First-principles data

Compound & Symmetry & System & Functional & Remark & min. optical phonon freq. at Γ (imag. as negative) [cm^-1] \\
\hline
tetragonal Ga$_{5}$N$_{2}$As$_{3}$ & I$\bar{4}$m2 & - & DFT (PBEsol) & - & 56.63 \\
rhombohedral AlZr$_{6}$C & R$\bar{3}$ & - & MACE-MPA-0 (machine-learned potential) & - & 63.95 \\
tetragonal Pd$_{2}$Ta$_{5}$ & I4/mmm & - & EAM (force field) & - & 61.53 \\
monoclinic Sn$_{2}$CdPbSe$_{4}$ & P2/m & +1.6% biaxial strain in the (001) plane, other dimensions held & r2SCAN meta-GGA & - & -41.75 \\
orthorhombic Sn$_{4}$SSe$_{3}$ & Pmmm & on the lattice of Pb4SSe3 & PET-MAD-S 1.6 (machine-learned potential) & - & -131.5 \\
β-PbO & - & -0.5% biaxial strain in the (100) plane & DFT-LDA & - & 58.80 \\
monoclinic LiHSe & Cc & +1.6% uniaxial strain along [001] & r2SCAN meta-GGA & - & 78.90 \\
orthorhombic CaKBr$_{3}$ & Cmcm & - & DFT (PBEsol) & - & 38.39 \\
monoclinic Fe$_{2}$Sb$_{2}$O$_{7}$ & C2/m & - & CHGNet 0.3.0 (machine-learned potential) & not the ground state; doubtful: it relaxed to a cell whose proportions differ from the given one's by over 8% & -93.43 \\
V$_2$MoCr & Fm$\bar{3}$m, #225 & ε = +1.5% along [110], all other strain components zero & r2SCAN meta-GGA & - & 232.9 \\
monoclinic Sc$_{2}$Br$_{4}$ICl & Cm & - & rVV10 & - & 49.62 \\
tetragonal InHCl & I4/mmm & at 4 GPa & DFT (PBEsol) & - & 39.02 \\
NaAgAl2S4 & I-4 & -2% biaxial strain in the (001) plane & HSE06 hybrid DFT & - & 60.24 \\
cubic SnCoLa$_{3}$ & Pm$\bar{3}$m & - & DFT-LDA & - & 58.20 \\
cubic Os$_{2}$TiSi & Fm$\bar{3}$m & - & DFT (PBEsol) & - & 200.2 \\
MoHfFeAl & P4mm & - & SevenNet-0 (machine-learned potential) & - & 100.8 \\
purple plague (Al$_{2}$Au) & - & -1.5% biaxial strain in the (111) plane & r2SCAN meta-GGA & - & 233.4 \\
orthorhombic Pt$_{2}$Mo & Immm & -3% uniaxial strain along [010] & MEAM (force field) & - & 98.48 \\
orthorhombic InScLaN$_{3}$ & Imm2 & - & r2SCAN meta-GGA & - & 97.07 \\
SrMoF6 & I4/m & - & r2SCAN meta-GGA & doubtful: the run may have ended in a false, metastable or unconverged electronic or spin state & -1433 \\
C15 Co$_{2}$Ti & Fd$\bar{3}$m & - & DFT-LDA & - & -62.82 \\
trigonal Zn$_{2}$Cd$_{2}$SSe$_{3}$ & P3m1 & - & DFT-LDA & - & 29.54 \\
rhombohedral AlGa$_{3}$P$_{2}$Sb$_{2}$ & R3m & - & r2SCAN meta-GGA & - & 43.18 \\
trigonal Pd$_{2}$Cu$_{2}$Co & P3m1 & at 16 GPa & MACE-MPA-0 (machine-learned potential) & - & 102.0 \\